DFT results

PBE predicts that orthorhombic TaVHf2Si4 (space group Pmmm) has an electronic DOS in a window of about ±0.2 eV centered on the Fermi energy of 0.535 states/eV per atom. PBEsol gives monoclinic ordered Sn0.625Ge0.375 (space group Cm) a cell volume per atom of 30 Å³ per atom. PBEsol predicts that monoclinic ordered Mg0.25Zn0.75O (space group Cm) has a ΔE relative to the Pc configuration of -0.426 meV per atom. PET-OMat-S (machine-learned potential) gives orthorhombic SnAl2Zr (space group Pmm2) (remark: without LO-TO splitting) an ω_max(Γ) of 256 1/cm.